DFT (r2SCAN) run on C-type O3Y2, H at an interstitial site neighboring H at an interstitial site (H_i–H_i), charge 0, atom: Y with 6 O at 2.18 to 2.64 Å, 3.6 Å from the defect finished: ground-state Bader charge of Y = 2.20 e, shift in the QTAIM atomic charge of Y from its value in the defect-free crystal = 0.00 e